Simulation summary

Calculations on Fe5Sn (space group C2/m) with PBEsol yield a formation energy from the elements of 0.05 eV atom⁻¹. Calculations on Sc3CrS6 (space group R-3) with MACE-MPA-0 (machine-learned potential) yield a formation energy from the elements of -1.56 eV atom⁻¹.